Crystal, Symmetry, System, Theory, Remark, Result
Pt2PdSe6, P-31m, -, rVV10, -, DOS within ~0.2 eV of EF 0.283 states/eV per atom
IrCo2Ni2Al5, R3m, -, hybrid DFT (HSE06), -, DOS within ~0.2 eV of EF 0.192 states/eV per atom; spin polarisation near the Fermi level 47.46 %; highest spin magnetic moment among all atomic sites 1.451 Bohr magnetons
TiSnTaS6, "R3, #146", under biaxial strain of -0.8% in the (0001) plane, optB88-vdW, -, DOS within ~0.2 eV of EF 0.206 states/eV per atom
TlFeSe2, "C2/m, #12", [010] axis strained uniaxially by -1%, vdW-DF, not the ground state; doubtful, DOS within ~0.2 eV of EF 0.678 states/eV per atom
LaOs2Zn2C, "P4/mmm, #123", -, DFT (PBEsol), -, DOS within ~0.2 eV of EF 0.545 states/eV per atom; GH 103.0 GPa; E_VRH 259.9 GPa; C11 414.1 GPa; C12 110.3 GPa; C13 95.74 GPa
HfTa3Nb4, Cmmm, -, MS-PBEl, -, DOS within ~0.2 eV of EF 1.562 states/eV per atom
NbAu2, "P6/mmm, #191", under biaxial strain of +2% in the (0001) plane, hybrid DFT (HSE06), -, DOS within ~0.2 eV of EF 0.201 states/eV per atom
Fe2YO, "Imma, #74", [010] axis strained uniaxially by -0.5%, DFT (PBEsol), -, DOS within ~0.2 eV of EF 0.549 states/eV per atom; spin polarisation near the Fermi level -44.42 %; highest spin magnetic moment among all atomic sites 0.978 Bohr magnetons; E_strained − E_unstrained 0.413 meV per atom; longitudinal stress in uniaxial tension (+) or compression (−) -1.943 GPa
MgCuSTe, "P4/mmm, #123", P = 1.5 GPa, DFT (r2SCAN), -, DOS within ~0.2 eV of EF 0.398 states/eV per atom; mean Fermi velocity ⟨vF⟩ 5.208 10⁵ m/s
ZrTiMoN3, "I4mm, #107", -, DFT (r2SCAN), -, DOS within ~0.2 eV of EF 0.464 states/eV per atom
Sc2V3Cu, R-3m, -, DFT (r2SCAN), -, DOS within ~0.2 eV of EF 1.076 states/eV per atom
Co3Cu7, "C2/m, #12", -, OFR2, -, DOS within ~0.2 eV of EF 0.771 states/eV per atom; spin polarisation near the Fermi level -59.23 %; highest spin magnetic moment among all atomic sites 1.628 Bohr magnetons
In3AlSb4, "P2/m, #10", -, hybrid DFT (HSE06), -, DOS within ~0.2 eV of EF 0.497 states/eV per atom
Ca2Zn6SiGe, "Amm2, #38", -, DFT (PBEsol), -, DOS within ~0.2 eV of EF 0.269 states/eV per atom
PtCu6In, "P-6m2, #187", -, MGGAC, -, DOS within ~0.2 eV of EF 0.328 states/eV per atom
Hf2AuAl, I4/mmm, -, DFT (PBEsol), -, DOS within ~0.2 eV of EF 0.877 states/eV per atom; mean Fermi velocity ⟨vF⟩ 4.257 10⁵ m/s; GH 43.30 GPa; E_VRH 117.5 GPa; C11 170.7 GPa; C12 108.5 GPa